| Compound | Space group | Functional | Result |
|---|---|---|---|
| Sc3FePd12 | P4/mmm, tetragonal | DFT (r2SCAN) | mean Bader charge on scandium atoms 1.66 e; mean Bader charge on iron atoms 0.84 e; mean Bader charge on palladium atoms -0.49 e |
| TcOs | P-6m2, hexagonal | DFT (r2SCAN) | mean Bader charge on technetium atoms 0.28 e; mean Bader charge on osmium atoms -0.28 e |
| CaLaS2 | P4/mmm, tetragonal | DFT (r2SCAN) | mean Bader charge on calcium atoms 1.47 e; mean Bader charge on lanthanum atoms 1.65 e; mean Bader charge on sulfur atoms -1.56 e |
| Ca2Ni2Ir | C2/c, monoclinic | DFT (r2SCAN) | mean Bader charge on calcium atoms 1.33 e; mean Bader charge on nickel atoms -0.61 e; mean Bader charge on iridium atoms -1.44 e |
| K4CdBr6 | R-3c, rhombohedral | r2SCAN+rVV10 | mean Bader charge on potassium atoms 0.85 e; mean Bader charge on cadmium atoms 1.06 e; mean Bader charge on bromine atoms -0.74 e |
| La6GaSn | P4/mmm | DFT (r2SCAN) | mean Bader charge on lanthanum atoms 0.59 e; mean Bader charge on gallium atoms -1.72 e; mean Bader charge on tin atoms -1.83 e |
| Ba4Re6O19 | I23, cubic | DFT (r2SCAN) | mean Bader charge on barium atoms 1.63 e; mean Bader charge on rhenium atoms 2.49 e; mean Bader charge on oxygen atoms -1.13 e |
| BaSrPdGa | R3m | r2SCAN+rVV10 | mean Bader charge on barium atoms 0.91 e; mean Bader charge on strontium atoms 0.95 e; mean Bader charge on palladium atoms -1.28 e; mean Bader charge on gallium atoms -0.58 e |
| FeNi6Al3 | P21/m, monoclinic | DFT (r2SCAN) | mean Bader charge on iron atoms 0.34 e; mean Bader charge on nickel atoms -1.00 e; mean Bader charge on aluminum atoms 1.89 e |
| CsKPtF6 | P-31c, trigonal | DFT (r2SCAN) | mean Bader charge on cesium atoms 0.96 e; mean Bader charge on potassium atoms 0.91 e; mean Bader charge on platinum atoms 2.02 e; mean Bader charge on fluorine atoms -0.65 e |
| Zr2Pt2In | P42/mnm, tetragonal | DFT (r2SCAN) | mean Bader charge on zirconium atoms 1.75 e; mean Bader charge on platinum atoms -1.73 e; mean Bader charge on indium atoms -0.05 e |
| Y6AlSb2 | P-62m, hexagonal | r2SCAN+rVV10 | mean Bader charge on yttrium atoms 1.20 e; mean Bader charge on aluminum atoms -2.72 e; mean Bader charge on antimony atoms -2.24 e |